First-principles data

GGA-PBEsol gives the Au<sub>Co</sub> defect in Al<sub>4</sub>CoNi<sub>3</sub> (space group P4/mmm) (sublattice concentration 1/4) (remark: doubtful) a net spin moment of the cell of 1.394 μB.
LDA predicts that the neutral V<sub>Si</sub> defect in zinc silicon nitride (ZnSiN<sub>2</sub>) (space group P3m1) (36 atoms per supercell) (remark: doubtful: the moment doesn't fit the electron count, so bands are partly filled on this k-mesh) has a net spin moment of the cell of 1.315 μB and a largest spin moment on one atom of 0.205 μB.
GGA-PBEsol gives the N<sub>O</sub> defect (site 1 of 8) in ordered Mg<sub>0.5</sub>Zn<sub>0.5</sub>O (space group P3m1) (sublattice concentration 1/24) a net spin moment of the cell of 1 μB and a largest spin moment on one atom of 0.649 μB.
LDA predicts that the neutral V<sub>Se</sub> defect in ordered MnS<sub>0.5</sub>Se<sub>0.5</sub> (space group R-3m) (28 atoms per supercell) has a net spin moment of the cell of 0.007 μB and a largest spin moment on one atom of 4.313 μB.